Simulation summary

According to GGA-PBE, Ba4PdO6 [R-3c] (remark: doubtful) has an average ε∞ of 5.266 and a static refractive index n(0) averaged over directions of 2.295.
According to GGA-PBE, hexagonal ZnSe (remark: doubtful) has an average ε∞ of 7.214. In experiments on ZnSe (phase not stated), the electronic permittivity is 5.9 (optical dielectric constant).
At the r²SCAN level, Al3As2Sb [P3m1] (remark: doubtful) shows an average ε∞ of 9.014 and a static refractive index n(0) averaged over directions of 3.002.
At the LDA level, rock-salt BeO shows an average ε∞ of 3.671, a static refractive index n(0) averaged over directions of 1.916 and a birefringence (ne − no) of 0.000. In experiments on BeO (P63mc), the electronic permittivity is 2.95 (square of refractive index). In experiments on BeO (bromellite, P63mc), the size of the birefringence is 0.015 (at 589 nm). In experiments on BeO (hexagonal, P63mc), the refractive index is 1.72 (at 589 nm).
At the r²SCAN level, α-Si3N4 [P31c] (-1.5% biaxial strain in the (10-10) plane) shows an average ε∞ of 4.011. Experimentally, unstrained Si3N4 (amorphous) has an electronic permittivity of 3.8.
According to GGA-PBEsol, trigonal InGaAlP₃ [P3m1] (remark: doubtful) has an average ε∞ of 10.05 and a static refractive index n(0) averaged over directions of 3.170.
At the GGA-PBEsol level, tetragonal AlNbO₄ [P4̄m2] shows an average ε∞ of 6.128, a static refractive index n(0) averaged over directions of 2.475 and a birefringence (ne − no) of -0.376.
At the GGA-PBEsol level, rhombohedral ordered ZnS₀.₅Se₀.₅ [R3m] (+2.4% uniaxial strain along [0001]) (remark: doubtful) shows an average ε∞ of 6.765 and a static refractive index n(0) averaged over directions of 2.601.
At the PBE+D3(BJ) level, trigonal ordered SnS₁.₅Se₀.₅ [P3m1] (at 2 GPa) (remark: doubtful) shows an average ε∞ of 10.25.
At the GGA-PBEsol level, 2H-GaP (+1% uniaxial strain along [11-20]) (remark: doubtful) shows an average ε∞ of 10.40 and a static refractive index n(0) averaged over directions of 3.226. In experiments on unstrained GaP (F-43m), the electronic permittivity is 9.075 (single crystal) and the refractive index is 3.31.
At the GGA-PBEsol level, trigonal ordered In₀.₅Al₀.₅YN₂ [P3m1] (remark: doubtful) shows an average ε∞ of 6.965.
At the GGA-PBEsol level, trigonal In₃AlGa₂P₆ [P31m] (-2% biaxial strain in the (0001) plane) (remark: doubtful) shows an average ε∞ of 10.15 and a static refractive index n(0) averaged over directions of 3.186.